First-principles data

| compound | case | theory | remark | ν̃_harm [1/cm] |
|---|---|---|---|---|
| Si(100)-(2×1) with 0.5 ML OH and 0.5 ML H (one of each on every dimer, OH all on one side of the row) | band of the Si-O stretch of O bonded to Hf and Si (mixed with the Hf-O stretch of O bonded to Hf and Si; one mode per cell) at the reacting site after the step O-H* + HfCl4 → O-HfCl3* + HCl, A<sub>cell</sub> = 1.2 nm² | rev-vdW-DF2 | the product may have lower forms | 926 |